NaGeBrF2 (space group P21/m) was studied in r2SCAN+rVV10, where its net moment equals 0.00 μB/atom. Within DFT-r2SCAN, Th3IrC (space group Cmcm) is found to have a net moment of 0.00 μB/atom.